Calculated properties

Crystal	Space group	expt.	Theory	Result
tetragonal Zn$_2$SeTe	P$\bar{4}$m2, #115	-	Stillinger-Weber (force field)	bulk modulus 75 GPa
A15 RhNb$_3$	-	a = 5.132 Å (W3O type (cP8), polycrystal, X-ray diffraction)	PBEsol	lattice parameter a 5.105 Å; mass density 9.524 g/cc; ⟨d$_{NN}$⟩ 2.628 Å; shortest bond length from Nb to its first coordination sphere 2.553 Å; longest Nb bond length in the first coordination shell 3.126 Å